Calculated properties

* CuNiSn [P4/nmm]: r²SCAN density of states within about 0.2 eV of the Fermi energy 0.554 states/eV per atom, isotropically averaged Drude plasma energy 6.431 eV, free-carrier plasma energy in the ab plane 6.136 eV, unscreened plasma frequency along c 6.986 eV, direction-averaged resistivity scaling figure of merit (ρ0λ) 8.565 10⁻¹⁶ Ω m², ρ0λ within the basal plane 9.146 10⁻¹⁶ Ω m²